First-principles data

| Compound | Symmetry | Functional | Result |
|---|---|---|---|
| Cu2MgI4 | P-42m, #111 | r²SCAN+rVV10 | calculated smallest direct band-gap energy Eg,dir 2.42 eV; bandgap calculated with spin–orbit coupling (SOC) 2.29 eV |
| K2S3O6 | Pnma | HSE06 | calculated smallest direct band-gap energy Eg,dir 5.07 eV; bandgap calculated with spin–orbit coupling (SOC) 5.07 eV |
| SrCuCmS3 | Cmcm, #63 | r2SCAN | calculated smallest direct band-gap energy Eg,dir 1.82 eV |
| Sb2Te2S | Pnma | HSE06 | calculated smallest direct band-gap energy Eg,dir 0.44 eV; bandgap calculated with spin–orbit coupling (SOC) 0.37 eV; calculated direct gap Eg,dir with spin-orbit coupling included 0.43 eV |